At the r2SCAN+SOC level, InZn₂ (I4/mmm, No. 139) shows an average DOS within approximately ±0.2 eV of the Fermi level of 0.281 states/eV per atom.
At the MS2 level, PdRh3 (P4/mmm) shows an average DOS within approximately ±0.2 eV of the Fermi level of 1.355 states/eV per atom and a ⟨v_F⟩ of 3.751 10⁵ m/s.